## YNi4Sn (Cmmm)
optB88-vdW results
remark: doubtful: it includes the strain energy of another functional's geometry
heat of formation: -0.41 eV per atom